First-principles data

r²SCAN+rVV10 predicts that RbVHSe (P4/mmm) has a volume of 21.2 Å³ per atom. DFT (r2SCAN) predicts that Cs2HgZnF6 (R-3m) has an electronic permittivity by r2SCAN of 2.61. In the lab, NiCl2 (R-3m) shows an ordered moment of 2.11 μB (CdCl2 type, for Ni). r²SCAN+U gives CdCl2-type NiCl2 a largest atomic moment of 1.67 μB, a magnetisation of 0.00 T and a lead of parallel spins over the best other order of -1 meV per magnetic atom. DFT (r2SCAN) gives rhombohedral YB3O6 (R3, rhombohedral) a volume of 8.1 Å³ per atom. hybrid DFT (HSE06) predicts that tetragonal KFePdF6 (P4mm, tetragonal) has a calculated least direct gap of 1.70 eV and a density of 3.73 g/cm³. r²SCAN+rVV10 predicts that K2NiI6 (P4/mnc) has a density of 4.65 g/cm³ and a cohesive energy of 2.48 eV/atom. DFT (LDA) predicts that rhombohedral HgTiO3 (R3c, rhombohedral) has a volume of 11.0 Å³ per atom. r²SCAN+rVV10 predicts that triclinic Pd2IBrCl2 (P1, triclinic) has a calculated excess of a free layer's least direct gap over its band gap of 0.29 eV, a depth of a free layer's highest filled level below the vacuum's of 6.06 eV, a step in the vacuum level across a free layer of 1.03 eV, a calculated excess of a free layer's band gap over the crystal's of 0.34 eV and a net moment of a free layer of 0 μB per nm². DFT (r2SCAN) gives tetragonal Eu2TiTaO6 (P4/mmm, tetragonal) a density of 8.35 g/cm³, an energy above competing phases of 26 meV/atom, a cohesive energy of 6.70 eV/atom and a states at Fermi level of 0.23 per eV per atom. DFT (r2SCAN) predicts that tetragonal TiNi8 (I4/mmm, tetragonal) has a largest atomic moment of 0.56 μB, a magnetisation of 0.41 T, a size of the spin polarisation at Fermi level of 63 % and a lead of parallel spins over the best other order of 27 meV per magnetic atom. r²SCAN+rVV10 gives orthorhombic ScTa2O6Br (Cmcm, orthorhombic) a density of 6.46 g/cm³, a cohesive energy of 6.97 eV/atom and a states at Fermi level of 0.041 per eV per atom. r²SCAN+U+rVV10 predicts that monoclinic Mn3O4(OH)2 (C2/m, monoclinic) has a largest atomic moment of 3.29 μB, a magnetisation of 0.00 T and a lead of parallel spins over the best other order of -6 meV per magnetic atom.